Calculations on AlGa3O4 (P1) with B3LYP (remark: doubtful: it includes the strain energy of another functional's geometry) yield a formation energy referenced to the Imm2 phases of GaO and AlO of -30.33 meV atom⁻¹.